Simulation summary

We ran DFT-r2SCAN on an O atom (bonded to 1 In and 2 Ga; 3.85 Å from the defect) at interstitial H (charge -1; as H on metal; nearest metals In at 1.7 Å, Zn at 3.0 Å, Ga at 3.2 Å, Zn at 3.4 Å and Zn at 3.5 Å) in non-crystalline InGaZnO₄ formed by cooling at 270 kelvin per picosecond (remark: such values missed their lab check; a learned potential made the glass; usually not the lowest form at this charge) and found that its ¹⁷O quadrupole coupling constant (C_Q) is 5.37 MHz and its quadrupolar asymmetry is 0.41.